DFT results

Task: estimate the HISS result for Mg4Pt2Ag5Pd [Cm] (remark: doubtful: it includes the strain energy of another functional's geometry).
Answer: energy relative to the composition-weighted average of Mg₂PtPd₃ and Mg₂PtAg₃ in their Cmmm forms -7.516 meV/atom

Q: What does HISS give for Mg4Pt2AgPd5 [C2/m] (remark: doubtful: it includes the strain energy of another functional's geometry)?
A: The energy relative to the composition-weighted average of Mg₂PtPd₃ and Mg₂PtAg₃ in their Cmmm forms is -15.82 meV/atom.